First-principles data

| compound | space group | functional | magnetic moment [μB per atom] |
|---|---|---|---|
| GaLu₆Ni₂ | Immm | r2SCAN | 0.00 |